Computed values

freestanding ZrO₂ membrane with (110) faces and 12 cation layers, derived from the monoclinic P21/c polymorph, without adsorbed species by r2SCAN+rVV10 (remark: not checked against measurements; the k-mesh can miss a band edge) → electron affinity from the bulk CBM, averaged over both surfaces 1.97 eV
freestanding (111)-oriented brookite (Pbca) TiO₂ film 2 cation layers thick, Miller indices referred to a 9.2 × 5.4 × 5.1 Å cell, clean surface by one-shot HSE06 on r2SCAN+rVV10 orbitals and geometries (remark: not checked against measurements; one-shot gaps come out too wide in this compound; the k-mesh can miss a band edge) → χ (face with higher E_vac) 3.76 eV, electron affinity E_ea of the termination with the lower vacuum energy 3.65 eV, calculated band gap (counting any surface states) 4.71 eV
freestanding (11-20)-oriented film of wurtzite AlN (P63mc, 10 cation layers thick), H₂O uptake: 4 per 27 Å² per face by r2SCAN+rVV10 (remark: not checked against measurements; some molecules are loosely bound and turn easily; sensitive to the arrangement of H; the k-mesh can miss a band edge) → electron affinity from the bulk CBM, averaged over both surfaces 2.22 eV
free-standing HfO₂(111) (cubic P-43m parent phase, thickness of 5 cation layers), at -1.5% biaxial strain, bare, held to its symmetry by one-shot HSE06 on r2SCAN+rVV10 orbitals and geometries (remark: not checked against measurements; keeps its phase only while its symmetry is held; the k-mesh can miss a band edge) → electron affinity from the bulk CBM at the positive polar surface 2.36 eV, electron affinity E_vac − E_C (bulk E_C, surface with negative bound polarization charge) 2.44 eV
freestanding (0001)-oriented film of wurtzite ZnO (P63mc, 3 cation layers thick), OH⁻/H⁺ adsorbed on the positive/negative polar surface, 2 of each per 2×2 supercell of area 36 Å² by r2SCAN+rVV10 (remark: not checked against measurements; sensitive to the arrangement of H; the k-mesh can miss a band edge) → electron affinity from the bulk CBM at the positive polar surface 2.97 eV, electron affinity E_vac − E_C (bulk E_C, surface with negative bound polarization charge) 3.80 eV
isolated slab with 6 metal-atom layers built from bulk P42/nmc Hf₀.₅Zr₀.₅O₂ in the (110) orientation, indices in the a, b, c = 3.6, 3.6, 5.2 Å setting, Hf/Zr alternating plane by plane, after adsorption of 1 NH₃ per side per 26 Å² cell by HSE06 on r2SCAN+rVV10 geometries (remark: not checked against measurements; it may have no barrier to the lower form; sensitive to the arrangement of H; only metastable; the k-mesh can miss a band edge) → electron affinity from the bulk CBM, averaged over both surfaces 1.48 eV
theta-Al₂O₃ (001) slab model (space group C2/m, 4 cation layers, no substrate), Miller indices referred to a 11.8 × 2.9 × 5.6 Å cell, clean surface by HSE06 on r2SCAN+rVV10 geometries (remark: not checked against measurements; it may have no barrier to the lower form; only metastable; the k-mesh can miss a band edge) → electron affinity from the bulk CBM, averaged over both surfaces 1.85 eV
substrate-free film of 14 cation planes cut parallel to (210) from a halite-type MgO crystal (Fm-3m), without adsorbed species by one-shot HSE06 on r2SCAN+rVV10 orbitals and geometries (remark: not checked against measurements; the k-mesh can miss a band edge) → electron affinity from the bulk CBM, averaged over both surfaces -0.21 eV
8-cation-layer CeO₂(110) slab (fluorite, Fm-3m) in vacuum, -2% equibiaxial strain, adsorbate-free by r2SCAN+rVV10 (remark: not checked against measurements; the k-mesh can miss a band edge) → electron affinity from the bulk CBM, averaged over both surfaces 3.21 eV